r2SCAN+U run on cupric oxide in P42/m finished: E_form = -0.8 eV per atom [measured: CuO (C2/c): formation enthalpy = -0.808 eV/atom (298 K)]